Computed values

crystal	space group	theory	Pugh's ductility index (B/G)	longitudinal speed of sound [km/s]	shear wave velocity [km/s]	Debye sound velocity vD [km/s]	Debye temp. [K]	minimal lattice thermal conductivity (k_min) [W m⁻¹ K⁻¹]
triclinic C₁₄H₈AgN₃O₃	P1̄, no. 2	r²SCAN+rVV10	2.69	3.42	1.71	1.91	257	0.77